Relaxed structures from a DFT study of a Si vacancy near the interface of SiO2 on Si0.5Ge0.5(001) strained to Si

They can include metastable forms and reference structures, such as a clean host or a free molecule. Learned potentials proposed many of the starting structures, and made any amorphous part.

A periodic cell (Ge44H6O69Si88, charge -2), relaxed in r2SCAN:
207
Lattice="10.8886 0 0 0 10.8886 0 0.5626 0.159 30.5215" pbc="T T T"
O 2.867 8.182 0.119
O 8.372 2.69 0.253
Si 1.698 7.11 0.599
Si 3.944 9.341 0.617
Si 1.336 1.274 0.719
Si 4.436 4.161 0.654
Si 7.287 1.563 0.791
Si 7.52 7.378 0.764
Si 9.161 9.137 0.754
Si 9.44 3.803 0.851
Si 2.809 5.406 1.863
Ge 5.624 8.246 1.941
Si 8.314 5.518 2.008
Ge 0.15 8.252 1.982
Si 2.815 10.892 2.008
Ge 5.731 2.814 2.086
Si 8.285 10.84 2.134
Ge 0.09 2.639 2.184
Ge 4.205 6.779 3.314
Ge 4.215 1.398 3.376
Si 1.531 4.094 3.392
Ge 9.714 6.809 3.442
Si 7.027 4.184 3.5
Si 1.494 9.573 3.451
Si 6.876 9.569 3.491
Ge 9.614 1.282 3.587
Si 2.877 2.775 4.796
Si 2.87 8.181 4.761
Si 8.3 8.207 4.804
Si 8.312 2.777 4.884
Ge 0.17 5.402 4.859
Ge 5.549 5.449 4.854
Ge 5.524 10.905 4.886
Ge 0.139 10.823 4.955
Ge 1.544 1.4 6.246
Ge 1.559 6.819 6.236
Ge 6.968 6.848 6.238
Si 4.146 9.517 6.237
Ge 6.947 1.403 6.271
Si 4.179 4.087 6.251
Si 9.66 4.078 6.276
Si 9.597 9.492 6.296
Si 8.296 5.429 7.629
Si 2.826 10.857 7.647
Ge 0.145 2.748 7.69
Ge 5.559 2.773 7.682
Si 2.854 5.415 7.667
Ge 5.562 8.222 7.659
Ge 11.024 8.173 7.666
Si 8.255 10.86 7.671
Ge 4.166 1.342 9.05
Ge 9.614 1.336 9.068
Si 1.527 4.082 9.093
Si 6.965 4.121 9.053
Ge 4.186 6.811 9.075
Ge 9.634 6.777 9.064
Si 1.497 9.534 9.076
Si 6.913 9.549 9.108
Si 8.29 2.774 10.435
Si 8.279 8.171 10.44
Si 2.845 2.703 10.476
Ge 5.593 5.438 10.489
Ge 11.028 5.405 10.494
Si 2.844 8.204 10.48
Ge 10.969 10.812 10.499
Ge 5.5 10.875 10.53
Si 4.189 4.072 11.838
Ge 1.496 1.309 11.884
Ge 6.937 1.419 11.851
Si 9.629 4.067 11.863
Ge 1.506 6.84 11.904
Ge 7.003 6.807 11.923
Si 9.563 9.462 11.893
Si 4.108 9.528 11.967
Ge 10.966 2.689 13.249
Si 2.9 5.422 13.235
Si 8.276 10.916 13.206
Ge 5.557 2.802 13.302
Si 8.386 5.42 13.313
Ge 10.858 8.054 13.344
Ge 5.627 8.258 13.305
Si 2.644 10.745 13.418
Ge 9.848 1.037 14.639
Ge 4.071 1.361 14.573
Si 1.504 4.094 14.559
Ge 4.293 6.789 14.649
Si 7.05 4.089 14.696
Si 6.909 9.713 14.706
Ge 9.402 6.88 14.944
Si 1.235 9.325 14.898
Si 8.351 2.492 15.841
Si 2.877 2.81 15.959
Si 2.773 7.978 16.047
Ge 11.027 5.318 16.057
Ge 5.888 5.661 16.125
Ge 5.373 10.969 16.097
Si 8.264 9.209 16.574
Si 10.589 9.605 16.776
O 2.023 1.905 17.06
Si 9.998 3.451 17.148
Si 4.262 4.312 17.2
Si 7.169 1.085 17.316
Si 3.899 9.535 17.345
Si 1.868 6.267 17.429
O 10.94 0.139 17.507
O 7.935 10.548 17.613
Si 0.531 1.677 17.68
Ge 7.048 7.354 17.718
O 3.097 5.268 17.835
O 10.739 8.548 18.073
H 2.917 10.393 18.07
O 5.04 3.618 18.459
H 9.587 3.866 18.507
O 6.996 1.912 18.742
O 1.322 6.637 18.934
Si 5.338 8.562 18.867
Si 10.858 7.451 19.244
O 0.626 1.8 19.306
Si 6.384 3.31 19.291
O 7.469 4.528 19.308
O 9.623 6.387 19.343
Si 8.029 6.063 19.54
O 5.906 9.864 19.737
O 4.743 7.542 20.038
Si 10.992 1.344 20.736
O 11.051 8.156 20.695
O 5.877 3.103 20.812
O 9.369 1.206 20.962
O 0.709 10.762 21.11
O 7.827 6.323 21.168
Si 5.645 10.419 21.225
O 4.656 0.803 21.32
O 3.271 2.985 21.507
Si 4.604 7.676 21.639
Si 4.748 2.373 21.698
O 0.619 2.502 21.72
Si 10.933 9.405 21.69
O 7.053 10.923 21.835
Si 8.628 0.235 22.038
O 3.095 7.235 22.041
O 9.353 9.676 21.972
O 1.61 4.914 22.125
O 4.953 9.209 22.074
Si 1.881 3.303 22.29
O 5.612 6.707 22.452
Si 7.116 6.144 22.606
Si 2.408 6.07 22.919
O 7.079 4.591 23.099
O 0.765 9.083 23.101
O 5.263 2.598 23.228
O 8.838 0.854 23.52
O 3.593 5.269 23.682
O 1.929 2.777 23.816
O 7.841 6.993 23.799
Si 6.301 3.53 24.047
O 1.458 6.741 24.041
Si 0.729 8.137 24.396
H 2.406 3.268 24.488
O 7.323 2.564 24.842
O 10.11 7.807 24.825
Si 8.192 1.205 24.945
O 5.483 4.366 25.178
Si 4.074 5.145 25.203
Si 8.652 7.253 25.173
O 7.261 10.844 25.444
O 1.463 8.866 25.627
O 4.207 6.612 25.839
O 2.905 4.268 25.92
O 9.426 1.48 25.96
O 8.772 5.847 25.991
O 7.972 8.379 26.138
O 5.47 8.914 26.272
Si 6.942 9.597 26.433
H 2.941 10.711 26.497
O 0.833 2.753 26.683
Si 4.596 7.719 26.948
Si 2.191 9.521 26.908
Si 10.22 2.275 27.114
Si 2.115 3.607 27.166
O 9.392 3.638 27.452
Si 9.011 5.221 27.466
O 3.238 8.407 27.508
O 3.174 2.632 27.897
O 5.317 4.213 27.933
O 7 10.208 27.942
O 1.077 9.958 28.004
O 1.689 4.812 28.141
O 5.439 6.905 28.083
O 5.46 1.491 28.237
O 10.234 6.053 28.164
O 10.383 1.219 28.34
O 7.64 5.401 28.302
Si 4.642 2.854 28.538
Si 6.063 5.5 28.617
Si 6.206 0.258 29.002
Si 11.056 10.8 29.048
Si 0.606 5.565 29.072
O 9.948 9.806 29.7
O 1.398 6.771 29.797
O 5.116 10.237 29.791
H 7.793 7.306 29.851
O 7.265 0.935 30.003
O 4.523 3.136 30.125
O 10.903 4.5 30.119
O 5.817 5.403 30.221
O 1.05 0.384 30.306
H 2.496 2.389 30.31

A periodic cell (Ge44H6O69Si88), relaxed in HSE06:
207
Lattice="10.8886 0 0 0 10.8886 0 0.5626 0.159 30.5215" pbc="T T T"
O 2.874 8.154 0.142
O 8.377 2.671 0.269
Si 4.414 4.151 0.639
Si 1.703 7.084 0.592
Si 3.941 9.317 0.628
Si 1.323 1.229 0.71
Si 9.15 9.104 0.739
Si 7.289 1.544 0.776
Si 7.515 7.345 0.763
Si 9.444 3.783 0.853
Si 2.813 5.397 1.865
Ge 5.63 8.222 1.935
Si 8.309 5.492 2.004
Ge 0.143 8.228 1.961
Si 2.804 10.859 2.006
Ge 5.722 2.793 2.057
Si 8.288 10.814 2.111
Ge 0.115 2.629 2.172
Ge 4.215 1.377 3.348
Ge 4.213 6.761 3.301
Si 1.545 4.08 3.382
Ge 9.716 6.788 3.419
Si 1.49 9.54 3.433
Si 7.022 4.154 3.476
Si 6.888 9.545 3.47
Ge 9.628 1.255 3.552
Si 2.878 8.162 4.734
Si 2.891 2.758 4.771
Si 8.323 2.752 4.843
Ge 0.175 5.387 4.829
Ge 5.555 5.428 4.829
Si 8.31 8.186 4.778
Ge 5.533 10.885 4.847
Ge 0.142 10.795 4.927
Ge 1.554 1.374 6.202
Ge 6.962 1.375 6.227
Si 4.19 4.071 6.222
Si 9.668 4.059 6.231
Ge 1.567 6.8 6.196
Ge 6.982 6.819 6.207
Si 4.161 9.5 6.194
Si 9.604 9.469 6.266
Ge 0.162 2.736 7.633
Ge 5.58 2.751 7.631
Si 2.859 5.402 7.621
Si 8.306 5.393 7.591
Ge 0.147 8.147 7.625
Ge 5.578 8.206 7.609
Si 2.846 10.841 7.594
Si 8.277 10.847 7.63
Ge 4.173 1.342 8.994
Ge 9.635 1.342 9.019
Si 1.542 4.062 9.037
Si 6.985 4.077 9.015
Ge 9.649 6.74 9.016
Ge 4.197 6.795 9.015
Si 1.522 9.516 9.004
Si 6.936 9.533 9.046
Si 2.874 2.721 10.43
Si 8.308 2.744 10.425
Ge 5.584 5.388 10.406
Ge 11.032 5.353 10.45
Si 8.291 8.142 10.368
Si 2.857 8.194 10.411
Ge 11.034 10.838 10.409
Ge 5.527 10.878 10.444
Si 9.627 9.471 11.733
Ge 1.546 1.327 11.832
Ge 6.917 1.401 11.829
Si 4.219 4.053 11.824
Ge 1.556 6.765 11.809
Ge 6.975 6.762 11.806
Si 4.139 9.549 11.849
Si 9.65 4.029 11.869
Si 8.237 10.768 13.081
Si 2.931 5.41 13.22
Si 8.313 5.397 13.248
Ge 10.953 8.104 13.152
Ge 5.602 8.218 13.163
Ge 11.034 2.666 13.264
Ge 5.582 2.801 13.331
Si 2.797 10.83 13.325
Ge 9.563 1.166 14.509
Si 1.537 4.109 14.568
Ge 4.287 6.841 14.616
Si 7.128 9.349 14.561
Si 1.362 9.419 14.61
Ge 4.217 1.324 14.702
Ge 9.424 6.966 14.655
Si 7.001 4.161 14.751
Si 8.318 2.593 15.933
Si 2.777 8.129 15.944
Si 10.561 10.4 15.924
Ge 10.997 5.448 16.017
Si 3.018 2.956 16.09
Ge 5.705 10.731 16.071
Ge 5.927 5.849 16.171
O 0.483 0.383 17.05
Si 10.047 3.562 17.139
Si 4.241 4.611 17.301
Si 4.018 9.539 17.3
Si 7.275 1.089 17.412
O 2.206 2.292 17.366
Si 1.779 6.543 17.35
Si 8.945 9.32 17.473
Si 0.672 1.853 17.689
O 2.992 5.545 17.831
Ge 7.191 7.456 17.817
H 3.158 10.586 17.915
O 8.266 10.764 17.935
H 9.6 3.946 18.491
O 4.958 3.901 18.573
O 6.79 2 18.68
O 1.103 7.167 18.691
O 9.901 8.815 18.712
Si 5.375 8.577 18.912
O 0.42 1.623 19.252
Si 6.284 3.393 19.339
O 7.457 4.524 19.348
O 9.652 6.277 19.519
Si 10.636 7.573 19.46
Si 8.033 6.031 19.656
O 5.86 9.911 19.75
O 4.787 7.532 20.041
Si 10.909 1.305 20.758
O 5.809 3.107 20.842
O 11.065 8.102 20.924
O 9.302 1.179 21.017
O 7.782 6.302 21.249
O 0.663 10.758 21.179
Si 5.6 10.424 21.264
O 4.62 0.805 21.352
O 3.223 2.978 21.532
O 0.583 2.547 21.588
Si 4.582 7.661 21.648
Si 4.693 2.371 21.745
Si 10.917 9.424 21.841
O 7.015 10.877 21.872
O 3.068 7.215 21.984
Si 8.577 0.221 22.115
O 1.572 4.934 22.077
O 4.899 9.198 22.066
O 9.331 9.678 22.08
Si 1.811 3.323 22.26
O 5.573 6.707 22.482
Si 7.062 6.127 22.689
Si 2.364 6.08 22.892
O 7.018 4.573 23.152
O 5.218 2.582 23.262
O 0.762 9.184 23.25
O 8.763 0.889 23.565
O 3.531 5.281 23.675
O 1.771 2.799 23.778
O 7.777 6.977 23.869
O 1.416 6.764 23.994
Si 6.236 3.516 24.103
H 2.221 3.276 24.479
Si 0.699 8.128 24.463
O 10.07 7.775 24.813
O 7.243 2.554 24.913
Si 8.126 1.205 25.003
O 5.394 4.362 25.197
Si 3.987 5.138 25.203
Si 8.627 7.239 25.219
O 7.215 10.824 25.467
O 1.409 8.752 25.751
O 2.813 4.241 25.88
O 4.114 6.589 25.868
O 9.363 1.469 26.006
O 8.76 5.835 26.029
O 7.974 8.378 26.177
O 5.463 8.856 26.253
Si 6.911 9.569 26.449
H 2.9 10.668 26.446
O 0.801 2.704 26.695
Si 4.575 7.689 26.956
Si 2.186 9.493 26.952
Si 10.189 2.251 27.143
Si 2.076 3.575 27.155
O 9.389 3.625 27.488
Si 9.004 5.203 27.498
O 3.261 8.417 27.559
O 3.164 2.626 27.87
O 5.324 4.181 27.943
O 6.948 10.18 27.955
O 1.66 4.776 28.135
O 5.432 6.867 28.069
O 1.113 9.973 28.067
O 10.221 6.039 28.196
O 5.428 1.476 28.269
O 7.635 5.379 28.333
O 10.361 1.19 28.363
Si 4.615 2.843 28.538
Si 6.056 5.473 28.617
Si 6.185 0.245 29.013
Si 0.603 5.543 29.075
Si 11.029 10.776 29.073
O 9.926 9.752 29.686
O 1.42 6.734 29.796
O 5.111 10.235 29.831
H 7.786 7.264 29.856
O 7.263 0.921 29.996
O 4.456 3.147 30.12
O 10.912 4.494 30.143
H 2.499 2.269 30.242
O 5.797 5.389 30.221
O 0.946 0.35 30.388

A periodic cell (Ge44H6O69Si88, charge -1, net moment 1 μB), relaxed in HSE06:
207
Lattice="10.8886 0 0 0 10.8886 0 0.5626 0.159 30.5215" pbc="T T T"
O 2.875 8.156 0.139
O 8.378 2.672 0.268
Si 4.417 4.153 0.644
Si 1.704 7.085 0.598
Si 3.943 9.317 0.633
Si 1.328 1.231 0.714
Si 9.154 9.107 0.747
Si 7.288 1.545 0.78
Si 7.519 7.348 0.772
Si 9.444 3.783 0.859
Si 2.815 5.398 1.871
Ge 5.631 8.224 1.943
Si 8.314 5.494 2.012
Ge 0.147 8.229 1.969
Si 2.807 10.861 2.01
Ge 5.724 2.795 2.063
Si 8.287 10.817 2.117
Ge 0.114 2.626 2.177
Ge 4.215 6.762 3.31
Ge 4.217 1.378 3.357
Si 1.546 4.079 3.388
Ge 9.721 6.788 3.43
Si 1.494 9.542 3.442
Si 7.024 4.157 3.484
Si 6.888 9.549 3.479
Ge 9.627 1.257 3.562
Si 2.88 8.165 4.744
Si 2.893 2.76 4.782
Ge 0.181 5.387 4.843
Ge 5.559 5.43 4.839
Si 8.312 8.189 4.786
Si 8.325 2.756 4.854
Ge 0.145 10.797 4.935
Ge 5.535 10.89 4.862
Ge 1.556 1.376 6.214
Ge 6.964 1.382 6.243
Si 4.194 4.072 6.234
Si 9.672 4.059 6.245
Ge 1.574 6.802 6.212
Ge 6.985 6.824 6.216
Si 4.161 9.501 6.209
Si 9.608 9.469 6.276
Ge 0.164 2.733 7.65
Ge 5.585 2.76 7.65
Si 2.87 5.406 7.638
Si 8.312 5.401 7.601
Ge 0.149 8.148 7.638
Ge 5.581 8.208 7.623
Si 2.844 10.842 7.609
Si 8.281 10.848 7.641
Ge 4.177 1.342 9.006
Ge 9.637 1.335 9.039
Si 1.547 4.065 9.047
Si 6.993 4.092 9.03
Ge 9.652 6.742 9.035
Ge 4.209 6.798 9.039
Si 1.52 9.517 9.023
Si 6.94 9.537 9.059
Si 2.88 2.724 10.437
Si 8.315 2.754 10.43
Ge 5.612 5.411 10.442
Si 8.293 8.148 10.386
Si 2.863 8.199 10.426
Ge 11.021 10.821 10.441
Ge 11.04 5.355 10.462
Ge 5.532 10.882 10.457
Ge 1.548 1.323 11.832
Ge 6.929 1.411 11.831
Si 4.229 4.06 11.828
Ge 1.551 6.782 11.822
Si 9.612 9.457 11.785
Si 9.65 4.036 11.88
Ge 7.006 6.783 11.862
Si 4.152 9.544 11.867
Si 8.204 10.774 13.107
Si 2.94 5.419 13.212
Ge 10.917 8.047 13.194
Ge 5.635 8.264 13.204
Ge 11.047 2.67 13.258
Ge 5.587 2.806 13.33
Si 8.382 5.426 13.288
Si 2.796 10.83 13.324
Ge 9.568 1.172 14.498
Si 1.57 4.094 14.563
Ge 4.293 6.857 14.605
Si 1.355 9.405 14.591
Ge 4.197 1.347 14.703
Si 7.025 4.167 14.732
Si 7.098 9.428 14.664
Ge 9.426 6.963 14.811
Si 8.318 2.591 15.929
Si 2.767 8.123 15.94
Si 10.556 10.389 15.905
Ge 11.039 5.394 15.982
Si 3.016 2.953 16.066
Ge 5.926 5.84 16.148
Ge 5.626 10.794 16.075
O 0.471 0.353 17.055
Si 10.063 3.544 17.125
O 2.202 2.275 17.34
Si 4.245 4.598 17.28
Si 1.78 6.506 17.326
Si 3.983 9.548 17.306
Si 7.25 1.083 17.393
Si 8.907 9.299 17.382
Si 0.671 1.833 17.669
O 3.016 5.545 17.838
Ge 7.173 7.448 17.781
O 8.228 10.736 17.89
H 3.093 10.539 17.971
H 9.628 3.943 18.479
O 4.965 3.879 18.552
O 9.872 8.793 18.634
O 6.812 1.987 18.694
O 1.09 7.143 18.661
Si 5.366 8.573 18.888
O 0.449 1.616 19.246
Si 6.289 3.383 19.323
O 7.456 4.518 19.348
Si 10.615 7.572 19.399
O 9.636 6.275 19.503
Si 8.016 6.035 19.63
O 5.86 9.902 19.744
O 4.783 7.535 20.037
Si 10.912 1.306 20.741
O 5.803 3.109 20.831
O 11.045 8.117 20.865
O 9.302 1.181 21.003
O 7.775 6.303 21.236
Si 5.598 10.421 21.249
O 0.66 10.762 21.181
O 4.615 0.802 21.344
O 3.217 2.972 21.532
O 0.573 2.548 21.586
Si 4.583 7.666 21.638
Si 4.692 2.369 21.729
Si 10.904 9.416 21.804
O 7.01 10.886 21.866
O 3.069 7.219 21.989
Si 8.575 0.222 22.095
O 1.572 4.934 22.07
O 4.901 9.201 22.066
O 9.322 9.676 22.063
Si 1.803 3.321 22.251
O 5.57 6.711 22.484
Si 7.06 6.129 22.671
Si 2.366 6.077 22.884
O 7.015 4.576 23.146
O 0.749 9.155 23.214
O 5.215 2.58 23.25
O 8.765 0.883 23.552
O 3.53 5.274 23.669
O 1.758 2.806 23.775
O 7.779 6.973 23.86
O 1.418 6.753 23.996
Si 6.234 3.513 24.087
Si 0.696 8.122 24.442
H 2.216 3.287 24.468
O 10.073 7.77 24.817
O 7.244 2.552 24.898
Si 8.129 1.204 24.987
O 5.393 4.353 25.191
Si 3.99 5.134 25.195
Si 8.624 7.236 25.21
O 7.22 10.826 25.464
O 1.413 8.766 25.72
O 2.814 4.247 25.882
O 4.125 6.588 25.856
O 9.366 1.475 25.992
O 8.757 5.835 26.028
O 7.971 8.377 26.169
O 5.462 8.861 26.253
Si 6.913 9.572 26.445
H 2.901 10.67 26.447
O 0.802 2.707 26.695
Si 4.574 7.688 26.948
Si 2.18 9.491 26.936
Si 10.189 2.251 27.136
Si 2.078 3.579 27.155
O 9.388 3.625 27.483
Si 9.004 5.204 27.495
O 3.252 8.41 27.541
O 3.166 2.629 27.869
O 5.327 4.181 27.94
O 1.102 9.964 28.049
O 6.949 10.183 27.951
O 1.66 4.778 28.136
O 5.43 6.867 28.063
O 10.223 6.038 28.193
O 5.427 1.475 28.268
O 7.635 5.381 28.331
O 10.357 1.185 28.351
Si 4.618 2.845 28.539
Si 6.055 5.475 28.617
Si 6.186 0.245 29.015
Si 0.603 5.543 29.079
Si 11.032 10.775 29.066
O 9.932 9.757 29.691
O 1.42 6.734 29.798
O 5.114 10.232 29.829
H 7.791 7.268 29.863
O 7.264 0.924 29.994
O 4.463 3.151 30.119
O 10.909 4.493 30.142
O 5.796 5.393 30.218
H 2.506 2.284 30.259
O 0.969 0.357 30.363

A periodic cell (Ge44H6O69Si88, charge -2), relaxed in HSE06:
207
Lattice="10.8886 0 0 0 10.8886 0 0.5626 0.159 30.5215" pbc="T T T"
O 2.886 8.157 0.139
O 8.385 2.675 0.273
Si 1.714 7.089 0.607
Si 3.954 9.318 0.639
Si 1.343 1.233 0.712
Si 4.432 4.161 0.651
Si 7.296 1.548 0.789
Si 7.536 7.354 0.785
Si 9.172 9.115 0.761
Si 9.451 3.784 0.872
Si 2.826 5.4 1.879
Si 8.329 5.498 2.027
Ge 0.164 8.234 1.984
Ge 5.644 8.228 1.954
Si 2.819 10.864 2.016
Ge 5.736 2.802 2.074
Si 8.298 10.823 2.129
Ge 0.122 2.619 2.183
Ge 4.228 6.764 3.322
Ge 4.229 1.381 3.369
Si 1.559 4.076 3.396
Ge 9.738 6.792 3.447
Si 7.039 4.161 3.499
Si 1.511 9.547 3.455
Si 6.903 9.552 3.496
Ge 9.637 1.26 3.579
Si 2.908 2.763 4.797
Si 2.898 8.17 4.76
Si 8.331 8.194 4.806
Si 8.34 2.762 4.872
Ge 0.202 5.388 4.859
Ge 5.575 5.436 4.854
Ge 5.551 10.897 4.88
Ge 0.163 10.803 4.95
Ge 1.573 1.381 6.234
Ge 1.595 6.806 6.23
Ge 7.001 6.829 6.234
Si 4.178 9.506 6.228
Ge 6.982 1.39 6.263
Si 4.212 4.076 6.251
Si 9.689 4.063 6.264
Si 9.634 9.473 6.296
Si 8.332 5.41 7.621
Ge 5.601 8.215 7.644
Si 2.862 10.847 7.632
Ge 0.18 2.736 7.672
Ge 5.606 2.771 7.675
Si 2.896 5.414 7.659
Ge 0.178 8.154 7.665
Si 8.303 10.853 7.657
Ge 4.202 1.344 9.025
Ge 9.655 1.334 9.063
Si 1.565 4.075 9.062
Si 7.017 4.105 9.059
Ge 4.237 6.804 9.069
Ge 9.67 6.755 9.057
Si 1.55 9.519 9.062
Si 6.965 9.543 9.079
Si 2.901 2.732 10.444
Si 8.314 8.159 10.416
Si 8.338 2.759 10.455
Ge 5.652 5.436 10.484
Ge 11.063 5.369 10.478
Si 2.91 8.211 10.471
Ge 11.024 10.808 10.473
Ge 5.563 10.887 10.478
Ge 1.573 1.317 11.827
Si 4.252 4.069 11.834
Ge 1.565 6.804 11.842
Si 9.615 9.454 11.844
Ge 6.962 1.409 11.859
Si 9.671 4.051 11.895
Ge 7.051 6.806 11.924
Si 4.233 9.536 11.922
Ge 11.082 2.68 13.239
Si 2.965 5.434 13.209
Ge 10.917 8.024 13.245
Si 8.209 10.782 13.174
Ge 5.603 2.811 13.334
Si 8.444 5.447 13.333
Ge 5.741 8.309 13.32
Si 2.825 10.83 13.314
Ge 9.616 1.207 14.5
Si 1.605 4.089 14.546
Ge 4.311 6.871 14.607
Si 1.379 9.424 14.586
Ge 4.18 1.372 14.695
Si 7.043 4.174 14.726
Ge 9.456 6.954 14.93
Si 7.161 9.509 14.87
Si 8.313 2.587 15.925
Ge 11.066 5.346 15.936
Si 2.768 8.117 15.94
Si 10.569 10.394 15.892
Si 3 2.94 16.041
Ge 5.9 5.804 16.143
Ge 5.545 10.847 16.079
O 0.422 0.311 17.122
Si 10.065 3.532 17.108
Si 8.764 9.246 17.079
O 2.179 2.235 17.297
Si 4.228 4.561 17.264
Si 1.775 6.467 17.29
Si 3.948 9.559 17.323
Si 7.217 1.064 17.366
Si 0.65 1.813 17.661
O 3.02 5.53 17.836
Ge 7.111 7.405 17.753
O 8.174 10.681 17.781
H 3.02 10.5 18.006
O 9.775 8.694 18.346
O 4.954 3.829 18.531
H 9.652 3.961 18.46
O 1.043 7.105 18.601
O 6.828 1.949 18.704
Si 5.338 8.553 18.879
Si 10.523 7.577 19.227
O 0.466 1.677 19.26
Si 6.278 3.344 19.309
O 7.44 4.477 19.356
O 9.578 6.264 19.448
Si 7.964 6.016 19.597
O 5.856 9.87 19.757
O 4.731 7.537 20.048
Si 10.885 1.33 20.73
O 10.931 8.188 20.684
O 5.773 3.081 20.82
O 9.272 1.203 20.986
O 7.754 6.283 21.222
Si 5.578 10.41 21.245
O 0.619 10.779 21.162
O 4.575 0.78 21.34
O 3.187 2.955 21.54
O 0.533 2.545 21.627
Si 4.564 7.665 21.645
Si 4.664 2.347 21.717
Si 10.843 9.41 21.708
O 6.974 10.92 21.873
O 3.051 7.221 22.019
O 9.274 9.687 22.031
Si 8.545 0.239 22.072
O 1.553 4.927 22.083
O 4.895 9.195 22.087
Si 1.779 3.313 22.262
O 5.553 6.704 22.488
Si 7.045 6.117 22.651
Si 2.351 6.067 22.895
O 6.994 4.564 23.137
O 0.707 9.069 23.096
O 5.193 2.564 23.241
O 8.763 0.881 23.541
O 3.517 5.255 23.672
O 1.748 2.81 23.794
O 7.773 6.953 23.849
O 1.403 6.732 24.019
Si 6.216 3.497 24.07
Si 0.675 8.123 24.386
H 2.218 3.295 24.473
O 10.059 7.792 24.812
O 7.231 2.541 24.884
Si 8.129 1.204 24.973
O 5.384 4.329 25.188
Si 3.991 5.127 25.192
Si 8.616 7.233 25.194
O 7.229 10.822 25.465
O 1.407 8.836 25.625
O 4.147 6.587 25.836
O 2.815 4.256 25.899
O 9.365 1.491 25.979
O 8.774 5.838 26.02
O 7.949 8.363 26.161
O 5.448 8.879 26.267
Si 6.91 9.572 26.445
H 2.9 10.687 26.445
O 0.801 2.715 26.71
Si 4.559 7.692 26.934
Si 2.157 9.503 26.885
Si 10.181 2.258 27.133
Si 2.079 3.584 27.168
O 9.379 3.631 27.485
Si 9.003 5.213 27.492
O 3.21 8.398 27.488
O 3.169 2.633 27.881
O 5.328 4.187 27.939
O 1.066 9.956 27.996
O 6.958 10.187 27.952
O 5.402 6.875 28.066
O 1.662 4.782 28.15
O 10.223 6.039 28.199
O 10.343 1.185 28.343
O 5.434 1.478 28.271
O 7.627 5.407 28.312
Si 4.626 2.849 28.544
Si 6.048 5.488 28.613
Si 6.195 0.248 29.019
Si 11.039 10.778 29.047
Si 0.603 5.548 29.09
O 9.952 9.768 29.704
O 1.42 6.74 29.808
O 5.122 10.232 29.83
H 7.813 7.271 29.876
O 7.271 0.928 29.999
O 4.484 3.155 30.123
O 10.909 4.497 30.149
O 5.803 5.402 30.215
O 1.024 0.368 30.307
H 2.532 2.315 30.292
